- the reaction SiH2Cl2* → SiHCl2* + H* on Si-terminated TiSi(210) (axes b < c < a): RPBE//rev-vdW-DF2 (remark: not checked against measurements) reaction energy E_rxn, non-interacting separate adsorbates -0.14 eV
- surface reaction cyclo[C(CCH)CCHCHCH](ads) → cyclo[C(CCH)CCCHCH](ads) + H(ads) on Ir(211): optB88-vdW//rev-vdW-DF2 (remark: not checked against measurements) reaction energy E_rxn, non-interacting separate adsorbates 0.35 eV
- Ru(0001) with its terrace covered by 4.0 Cl per nm², etch step *RuOCl2 + *Cl → RuOCl3(g) (the Ru is an adatom, and takes Cl from the terrace), in-plane supercell area: 1.01 nm2: rev-vdW-DF2//r2SCAN+rVV10 (remark: not checked against measurements; the open-shell product is less sure) reaction energy including product desorption 5.52 eV, product desorption energy 5.10 eV, desorption energy of the gaseous product from its lowest adsorbed form found 5.55 eV
- a-SiOCN containing 11 at.% H (Si40O40N18C10H14 cell), reaction Si-N + NH3 → Si-NH2 + H-N of one molecule with one Si-N bond, one typical site, d(Si–N) = 1.77 Å, ∠Si–N–Si = 107° and 122° to this bond, attacked Si coordination 1 O + 2 N + 1 C, leaving N coordination 3 Si: r2SCAN+rVV10 (remark: this method missed its lab check on reaction energies; the glass is a bond-switching model; other bonds change too) net reaction energy E_rxn (reference: molecule in vacuum and empty glass matrix, negative values favorable) 1.41 eV
- phosphosilicate glass (PSG) with P:Si = 1:8 (Si32P4O74 model), reaction P-O + H2 → P-H + H-O of one molecule with one P-O bond, for one 1.58 Å P–O bond chosen for a low-energy transition state, attacked P bonded to 4 O, leaving O bonded to 1 P and 1 Si with a bond angle of 143°: r2SCAN on r2SCAN+rVV10 geometries (remark: the same calculation in r2SCAN+rVV10 missed its lab check on reaction energies; the glass is a bond-switching model) net reaction energy E_rxn (reference: molecule in vacuum and empty glass matrix, negative values favorable) 0.08 eV
- decomposition of surface-bound CH3CH2C to surface-bound CH3CHC and hydrogen adatom on Mo(321): rev-vdW-DF2 (remark: not checked against measurements) reaction energy E_rxn, non-interacting separate adsorbates -0.54 eV
- reaction (EtCp)* → cyclo[C(CHCH3)CHCHCHCH]* + H* on Al/Ni-terminated NiAl(110): optB88-vdW//rev-vdW-DF2 (remark: not checked against measurements) reaction energy E_rxn, non-interacting separate adsorbates 0.20 eV
- the reaction Pt(CO)* → Pt* + CO* on Si-terminated PtSi(011) (axes b < a < c): optB88-vdW//rev-vdW-DF2 (remark: this method puts whole depositions too far uphill) reaction energy E_rxn, non-interacting separate adsorbates 1.40 eV
- bare (-111) surface of monoclinic ZrO2, etch step *Zr + *OH + HBr(g) → *Zr-Br + H2O(g) (HBr turning OH into H2O; once the site has reacted with 1 HBr), in-plane supercell area: 1.33 nm2: ωB97M-V//r2SCAN+rVV10 (remark: not checked against measurements; other bonds change too) most favorable ΔEr among the sites examined, with reactants and products both at infinite separation -0.39 eV
- Mo(PF3)* → Mo* + PF3* step on silicon-terminated tetragonal MoSi2(112): rev-vdW-DF2 (remark: this method puts whole depositions too far uphill) reaction energy E_rxn, non-interacting separate adsorbates 1.21 eV
- 4H-SiC(11-20) with all other sites capped by H, reaction SiHCl(g) → SiHCl* (addition to dangling bonds; the Si atom bridges the two sites) at two bonded surface atoms (bare Si and bare C), 1.07 nm² simulation cell: ωB97M-V//r2SCAN+rVV10 (remark: not checked against measurements) overall reaction energy, from the separated reactants to the product -2.74 eV
- bare Cu(111) surface, reaction HfCp(OMe)3 → Hf(C5H5)(OMe)2* + OMe* (HfCp(OMe)3 = (cyclopentadienyl)trimethoxohafnium), 0.88 nm² periodic slab model: optB88-vdW//r2SCAN+rVV10 (remark: not checked against measurements) E(adsorbed products) − E(separated reactants), with the surface annealed -0.68 eV
- the reaction Ir(CH2CHCH2)(CO)3* → Ir(CH2CCH2)(CO)3* + H* on Si-terminated IrSi(011) (axes b < a < c): optB88-vdW//rev-vdW-DF2 (remark: this method puts whole depositions too far uphill) reaction energy E_rxn, non-interacting separate adsorbates -0.13 eV
- bare Pt(111) surface, reaction RuO4 → RuO3* + O*, 1.07 nm² periodic slab model: r2SCAN+rVV10 (remark: not checked against measurements; its electronic state is in doubt) reaction energy to the adsorbed products, relative to the separated reactants -2.40 eV
- Si(111), with one H on each top Si atom, etch step (*Si)3Si• + SF4(g) → (*Si)3SiF + SF3(g) (the dangling bond taking F from SF4), 1.15 nm² cell: HSE06-D3(BJ)//r2SCAN+rVV10 (remark: not checked against measurements; its electronic state is in doubt) E(adsorbed products) − E(separated reactants) -1.86 eV
- surface reaction Ti(NH2)Cl4_ads → Ti(NH)Cl4_ads + H_ads on TiN(100), N/Ti termination: RPBE//rev-vdW-DF2 (remark: this method puts whole depositions too far uphill) reaction energy E_rxn, non-interacting separate adsorbates 0.80 eV
- x = 1.5 composition of a-SiOₓ modeled by Si44O66, reaction Si-Si + NH3 → Si-NH2 + H-Si of one molecule with one Si-Si bond, mean from a sample of 3 typical bonds: rev-vdW-DF2 on r2SCAN+rVV10 geometries (remark: the same calculation in r2SCAN+rVV10 missed its lab check on reaction energies; the glass is a bond-switching model; many such bonds gave no path) net reaction energy E_rxn (reference: molecule in vacuum and empty glass matrix, negative values favorable) 0.52 eV
- the reaction SiH3Cl* → SiH3* + Cl* on Co/Si-terminated CoSi(100): RPBE//rev-vdW-DF2 (remark: not checked against measurements) reaction energy E_rxn, non-interacting separate adsorbates -0.04 eV
- decomposition of SiH3Cl* into SiH3* and Cl* over Si/Ti-terminated TiSi2(131) in the C54 phase (lattice constants ordered a < b < c): r2SCAN+rVV10//rev-vdW-DF2 (remark: not checked against measurements) reaction energy E_rxn, non-interacting separate adsorbates -1.25 eV
- surface reaction Mo(NH2)Br3(ads) → Mo(HBr)(NH)Br2(ads) on Mo/N-terminated β-Mo2N(001): r2SCAN+rVV10//rev-vdW-DF2 (remark: this method puts whole depositions too far uphill; may include the slab's own magnetism) reaction energy E_rxn, non-interacting separate adsorbates 2.72 eV
- reaction Rh(Me-amd)(CO)2* → Rh(CO)2* + Me-amd* on Rh(111), Me-amd: N,N'-dimethylacetamidinate: optB88-vdW//rev-vdW-DF2 (remark: this method puts whole depositions too far uphill) reaction energy E_rxn, non-interacting separate adsorbates -0.09 eV
- surface reaction BOC(CH3)(CHC(CH3)(O))(ads) → acac(ads) + B(ads) on Ni(111), acac: acetylacetonate: rev-vdW-DF2 (remark: not checked against measurements) reaction energy E_rxn, non-interacting separate adsorbates 1.09 eV
- a-HfO2 slab with 6.7 surface OH per nm², reaction Hf(NMe2)4 → HfC8H24N4(H)* (in which the surface's O-H bond parts, with what it took from the surface in brackets; Hf(NMe2)4 = tetrakis(dimethylamido)hafnium) at a full inhibitor layer of ethanol (bound by EtOH + OH* → C2H5O* + H2O; 5.9 per nm²), less one molecule per cell,, 1.19 nm² periodic slab model: optB88-vdW//r2SCAN+rVV10 (remark: not checked against measurements; a product has no bond to the surface, and might desorb; one patch of a glass that a learned potential made) reaction energy to the adsorbed products, relative to the separated reactants -0.48 eV
- organosilicate glass (SiCOH) with one methyl group to three Si (modelled as Si30C10O55H30), reaction Si-CH3 + HF → Si-F + CH4 of one molecule with one Si-CH3 bond, mean over 3 typical bonds: rev-vdW-DF2 on r2SCAN+rVV10 geometries (remark: the same calculation in r2SCAN+rVV10 missed its lab check on reaction energies; the glass is a bond-switching model) energy of reaction (referenced to the free gas and pristine glass, with the byproduct desorbed to the gas phase, negative when favorable) -1.36 eV
- step Al(Me-amd)Cl2_ads → Al(Me-amd)Cl_ads + Cl_ads over Al/Rh-terminated RhAl(110), Me-amd: N,N'-dimethylacetamidinate: RPBE//rev-vdW-DF2 (remark: this method puts whole depositions too far uphill) reaction energy E_rxn, non-interacting separate adsorbates -0.39 eV
- amorphous MoO3 with 4.1 × 10¹⁴ OH/cm² (model of Mo native oxide), reaction MoO2Cl2 → MoO2Cl* + Cl*, 1.46 nm² periodic slab model: r2SCAN+rVV10 (remark: not checked against measurements; one patch of a glass that a learned potential made; the product isn't quite the equation's) reaction energy to the adsorbed products, relative to the separated reactants -0.61 eV
- amorphous SiO2 with 4.1 OH per nm², reaction O-H* + RuO4 → O-RuO3(OH)* at a full inhibitor layer of trimethoxy(phenyl)silane (bound by SiPh(OMe)3 + H* → SiC8H11O2* + CH4O; 2.1 per nm²), less one molecule per cell,, 1.45 nm² cell: rev-vdW-DF2//r2SCAN+rVV10 (remark: not checked against measurements; one patch of a glass that a learned potential made; the reference layer relaxed to a lower form; the slab has a lower form) reaction energy to the adsorbed products, relative to the separated reactants 0.93 eV
- reaction H2* → 2 H* on Al-terminated Al3Ta(110): optB88-vdW//rev-vdW-DF2 (remark: not checked against measurements) reaction energy E_rxn, non-interacting separate adsorbates 0.17 eV
- the reaction WCl6* + H* → WCl5* + HCl* on Si-terminated tetragonal WSi2(112): rev-vdW-DF2 (remark: this method puts whole depositions too far uphill) reaction energy E_rxn, non-interacting separate adsorbates 0.24 eV
- the reaction BC* → B* + C* on Si-terminated MnP-type RhSi(011) (axes b < a < c): r2SCAN+rVV10//rev-vdW-DF2 (remark: not checked against measurements) reaction energy E_rxn, non-interacting separate adsorbates 1.14 eV
- cleavage of chlorine from surface-bound Al(C2H5)Cl2, with Al(C2H5)Cl and Cl both staying adsorbed, on RuAl(100) terminated by aluminum: RPBE//rev-vdW-DF2 (remark: this method puts whole depositions too far uphill) reaction energy E_rxn, non-interacting separate adsorbates 0.31 eV
- a-Al2O3 slab with 7.2 surface OH per nm², reaction [C4H7O2]* + MoO2Cl2 → Cl* + [C4H7O2]MoO2Cl* at a full inhibitor layer of butanoic acid (bound by nPrCOOH + OH* → C4H7O2* + H2O; 4.5 per nm²), 1.11 nm² periodic slab model: HSE06-D3(BJ)//r2SCAN+rVV10 (remark: not checked against measurements; in the adsorbed product the ligand only bridges to the surface; one patch of a glass that a learned potential made; the slab has a lower form) reaction energy to the adsorbed products, relative to the separated reactants 0.42 eV